According to r²SCAN+rVV10, triclinic C18H8F16I2N4 [P-1] has a mean electron mass of 8.90 m_e.

At the r²SCAN+rVV10 level, monoclinic HoUSe4 [C2/m] shows a mean electron mass of 7.20 m_e.

At the r²SCAN+rVV10 level, orthorhombic PrTeI [Pmmn] shows a mean electron mass of 0.47 m_e.

At the DFT-r2SCAN level, monoclinic CeIrH4 [C2/c] shows a mean electron mass of 0.53 m_e.

At the r²SCAN+rVV10 level, monoclinic Rb3K2InCl6 [C2/m] shows a mean electron mass of 0.86 m_e.

At the r²SCAN+rVV10 level, rhombohedral CsBiSe2 [R3m] shows a mean electron mass of 0.21 m_e.

According to r²SCAN+rVV10, rhombohedral Cs4Pr3BiS8 [R-3m] has a mean electron mass of 0.60 m_e.

At the r²SCAN+rVV10 level, half-Heusler ThRhSb shows a mean electron mass of 0.40 m_e.

At the r²SCAN+rVV10 level, Ba5Cu2S6 [Pbam] shows a mean electron mass of 0.48 m_e.

According to DFT-r2SCAN, cubic Rb2GeF6 has a mean electron mass of 0.63 m_e.

At the r²SCAN+rVV10 level, Sr3PbH2 [Cmcm] shows a mean electron mass of 0.26 m_e.

According to DFT-r2SCAN, La2ZnRuO6 [R-3] has a mean electron mass of 2.40 m_e.

At the DFT-r2SCAN level, triclinic Li6Pd2O7 [P-1] shows a mean electron mass of 3.70 m_e.

At the r²SCAN+rVV10 level, CrO2F2 [P21/c] shows a mean electron mass of 7.80 m_e.

At the r²SCAN+U level, rhombohedral MnMoF6 [R-3] shows a mean electron mass of 30.00 m_e.

According to r²SCAN+rVV10, KErSnBr6 [P312] has a mean electron mass of 1.80 m_e.

At the r²SCAN+rVV10 level, trigonal RbYMgBr6 [P-31c] shows a mean electron mass of 3.20 m_e.

According to DFT-r2SCAN, tetragonal Tl4Cd3F10 [I4/mmm] has a mean electron mass of 0.82 m_e.

At the r²SCAN+U level, α-FeSO4 [Cmcm] shows a mean electron mass of 11.00 m_e.

At the r²SCAN+U+rVV10 level, triclinic CsPb2TiCl8 [P-1] shows a mean electron mass of 4.00 m_e.

According to r²SCAN+U, BaVOF4 [Pca21] has a mean electron mass of 5.50 m_e.

At the r²SCAN+rVV10 level, monoclinic Cs6H5Br [C2/m] shows a mean electron mass of 0.90 m_e.

According to r²SCAN+rVV10, monoclinic AsP3 [Cm] has a mean electron mass of 0.18 m_e.

At the DFT-r2SCAN level, monoclinic LaAgP4O12 [P21/c] shows a mean electron mass of 0.65 m_e.